a-InGaZnO4, O atom (bonded to 1 In and 3 Zn; to 2 In and 2 Zn without the defect; 2.50 Å from the defect) at an O vacancy holding two H (charge 0; as two H on metals; the missing O was bonded to 1 In and 2 Ga; nearest metals Ga at 2.0 Å, Ga at 2.0 Å, In at 2.4 Å, Zn at 2.9 Å and Zn at 3.0 Å)
functional: r2SCAN meta-GGA
remark: not checked against measurements; a learned potential made the glass; with the core hole its sign may differ
initial-state O 1s core-level binding energy shift relative to the O average in the defect-free film: -0.43 eV
change in the atom's initial-state O 1s binding energy on introducing the defect: -0.53 eV

non-crystalline SiO2 with 4.1 surface OH groups per square nanometer, MoO2Cl2 adsorbed on a full inhibitor layer of methanesulfonic acid (bound by MeSO3H + OH* → CH3SO3* + H2O; 3.4 per nm²), 1.45 nm² surface unit cell, gas-phase pressure of 10 Pa
functional: transition-state theory on r2SCAN+rVV10
remark: not checked against measurements; one patch of a glass that a learned potential made; the slab has a lower form; with estimated vibrations
log10 θeq of the intact molecule at 400 °C, neglecting reactions: -8.6